Computed values

rVV10 gives a sheet of Sb4S3Te3 (space group P2/m) (2 layers) (remark: doubtful: the cells may differ in a second way, such as a distortion that only some of them made, so their differences needn't come from the stated change) a CBM depth below vacuum of 5.09 eV.